At the r²SCAN level, a Zn atom (bonded to 3 O and 1 H; to 4 O without the defect; 2.05 Å from the defect) at an O vacancy holding two H (charge +2; as one H on metal and a hydroxyl; the missing O was bonded to 2 In and 2 Zn; nearest metals In at 2.0 Å, Zn at 2.2 Å, In at 2.4 Å, Zn at 2.7 Å and Zn at 3.1 Å) in amorphous In-Ga-Zn oxide (In:Ga:Zn = 3:1:1) (remark: such values missed their lab check; a learned potential made the glass) shows a ⁶⁷Zn quadrupole coupling C_Q (eQV_zz/h) of 36.2 MHz and a quadrupolar asymmetry of 0.72.
According to B2GP-PLYP-D3(BJ)//ωB97X-D3(BJ), dissociative electron ionisation of an isolated GeCl3(NC4H8) molecule into GeCl2(NC4H8)⁺, atomic chlorine and 2 outgoing electrons (ligand: pyrrolidino) (remark: not checked against measurements) has a thermodynamic threshold energy at 0 K of 10.90 eV.
At the r2SCAN-D4//ωB97X-D3(BJ) level, the gas-phase dissociative electron attachment e⁻ + ZrMeF → ZrF + CH3⁻ (remark: not checked against measurements; a ground state's spin is unsure) shows a thermodynamic threshold energy at 0 K of 3.10 eV.
At the ωB97M-V/C-PCM//B3LYP-D4 level, the aqueous cleavage of the Ge-F bond of [GeF4-F]⁻ by water (helped by HF) (3 further explicit waters, etchant at 1 mol/L, associative path) (remark: this method missed its lab check; the change with temperature is unreliable) shows a log10 of the Eyring rate constant per bond (s⁻¹) at 80 °C and 1 M etchant of 3.8.
At the transition-state theory on HSE06-D3(BJ)//r2SCAN+rVV10 level, the reaction CH3* + H* → CH4(g) (recombinative desorption) at neighbouring atoms of two dimers in one row (Si-CH3 and Si-H) on otherwise clean Si(001)-(2×1) surface (2.36 nm² cell) (remark: r2SCAN+rVV10 missed its lab check on barriers) shows a log10 of the rate coefficient for crossing the barrier, in s⁻¹, at 400 °C of -7.6, a log10 of the rate coefficient for crossing the barrier, in s⁻¹, at 600 °C of -2.8, a log10 of the rate coefficient for crossing the barrier, in s⁻¹, at 800 °C of 0.1 and a log10 of the rate coefficient for crossing the barrier, in s⁻¹, at 1000 °C of 2.2.
According to LAK on r2SCAN geometries, an O atom (bonded to 1 In, 1 Ga and 1 Zn at 1.87 to 2.14 Å) in InGaZnO4 (amorphous, low density, 4.75 g/cm³) (defect-free, quenched sample 3) (remark: such values missed their lab check; a learned potential made the glass) has a ¹⁷O quadrupole coupling constant (C_Q) of 4.51 MHz.
At the r2SCAN + Boltzmann transport with a constant mean free path level, Ni2NbSn in Fm-3m (r2SCAN structure) (remark: this method missed its lab check; the lattice has imaginary phonons at 295 K in one or more functionals) shows an initial slope dρ_H/dB of the ordinary Hall resistivity at 295 K (negative if electron-like) of -3.17 ×10⁻¹⁰ m³/C.
According to ωB97X-D3(BJ), gaseous ScOBr (name: bromooxoscandium) has a stockholder (Hirshfeld) charge on Sc of 0.86 e, a stockholder (Hirshfeld) charge on O of -0.55 e and a stockholder (Hirshfeld) charge on Br of -0.32 e.
According to LAK ΔSCF on r2SCAN geometries, a Ga atom (with a share of the trapped electrons; neighbours O at 1.85, 1.91 and 1.99 Å; nearest metal Ga at 2.42 Å; 1.72 Å from the defect) at an O vacancy (charge 0; the missing O was bonded to 2 Ga and 2 Zn; nearest metals Ga at 1.6 Å, Ga at 1.7 Å, Zn at 2.6 Å, Zn at 2.8 Å and Zn at 3.3 Å) in amorphous GaZnO_x (Ga/Zn = 1/2) (remark: not checked against measurements; a learned potential made the glass; includes a lasting rearrangement of the glass) has a ΔBE(Ga 2p) relative to the Ga mean in the defect-free film of -0.23 eV.
According to rev-vdW-DF2//r2SCAN+rVV10, the reaction H* + H* → H2(g) (recombinative desorption) at the two atoms of one dimer (Ge-H and Ge-H) on otherwise clean Si0.5Ge0.5(001)-(2×1) strained to the Si lattice constant (−2.0%) (2.36 nm² cell) (remark: r2SCAN+rVV10 missed its lab check on barriers; a higher saddle may lie on the way; one random arrangement of the alloy; other bonds change too; the surface rearranged as it relaxed) has a ΔE‡ of 1.73 eV and a reverse barrier from the adsorbed products of 0.98 eV.
At the r2SCAN+rVV10+SOC level, a vacancy of Hf in free-standing monolayer 1T-HfSe2 (remark: such values missed their lab check) shows a trap level Et − Ev (2−/0) of 0.52 eV, a trap depth Ec − Et (2−/0) of 0.27 eV and a (0/-2) transition level referenced to vacuum of -5.20 eV.
At the r2SCAN+rVV10 level, the reaction HfCp(NMe2)3 → C11H22HfN3* + H* (by C-H scission; HfCp(NMe2)3 = (cyclopentadienyl)tris(dimethylamido)hafnium) at a full inhibitor layer of trimethoxy(phenyl)silane (bound by SiPh(OMe)3 → SiC9H13O3* + ½ H2; 1.3 per nm²), less one molecule per cell, on clean W(110) (1.48 nm² cell) (remark: not checked against measurements; an unconfirmed saddle) shows a transition-state energy referenced to the reactants at infinite separation of -1.44 eV, a surface reaction barrier starting from the adsorbed state of 0.36 eV and a shift of the transition-state energy by the inhibitor, inhibited less uninhibited surface, each at its best site of 1.77 eV.